- Ca2Pd6Sb(100) surface (C2/m), d_slab = 4.7 Å: r2SCAN meta-GGA (remark: doubtful) density of states within about 0.2 eV of the Fermi level 0.402 states/eV per atom
- L12 YPd3 (Pm-3m), (111) surface, 9.4 Å film: r2SCAN meta-GGA density of states within about 0.2 eV of the Fermi level 0.387 states/eV per atom
- Pt4Ag(100) surface (I4/m), d_slab = 9.4 Å: r2SCAN meta-GGA density of states within about 0.2 eV of the Fermi level 1.358 states/eV per atom
- Sc4RhAu2Ag (R-3m), (10-10) surface, 5.4 Å film: r2SCAN meta-GGA density of states within about 0.2 eV of the Fermi level 0.834 states/eV per atom
- TaNbNi(110) surface (Fmmm), d_slab = 8.4 Å: DFT (PBEsol) density of states within about 0.2 eV of the Fermi level 1.037 states/eV per atom
- IrRhCoAl3(110) surface (P4mm), d_slab = 4.2 Å: DFT-LDA (remark: doubtful) density of states within about 0.2 eV of the Fermi level 1.049 states/eV per atom
- Ir4RhAl5 (P4/mmm): r2SCAN meta-GGA density of states within about 0.2 eV of the Fermi level 0.211 states/eV per atom
- Sc5PtAu4 (P4/mmm), (101) surface, 13.2 Å film: HSE03 density of states within about 0.2 eV of the Fermi level 0.516 states/eV per atom
- Co2Ni3Cu(0001) surface (P-3m1), d_slab = 12.1 Å: SOGGA density of states within about 0.2 eV of the Fermi level 1.268 states/eV per atom, spin polarisation near the Fermi level -76.12 %, largest spin moment on one atom 1.715 μB
- NiCu2Si(100) surface (I-4m2), d_slab = 7.2 Å: r2SCAN+rVV10 density of states within about 0.2 eV of the Fermi level 0.411 states/eV per atom
- RuRh3, (100)-cut slab, ~8 Å thick, outermost Ru replaced by Os: AM05 density of states within about 0.2 eV of the Fermi level 1.598 states/eV per atom
- Pd8Sn (I4/mmm): vdW-DF-C09 density of states within about 0.2 eV of the Fermi level 1.035 states/eV per atom